| Crystal | Symmetry | System | Method | Remark | Work function Φ [eV] |
|---|---|---|---|---|---|
| WPt12 | Im-3 | (001) surface, 7.4 Å film | HSE06 | - | 5.59 |
| orthorhombic LaRhSn2 (001) | Cmcm, #63 | 9.2 Å thick film | HSE12 | - | 4.15 |
| tetragonal PdNi4 (100) | I4/mmm, #139 | 8.9 Å thick film | HSE06 | doubtful | 4.12 |
| cubic WCrFeAl (110) | F-43m, #216 | 4.1 Å thick film | r2SCAN | - | 4.80 |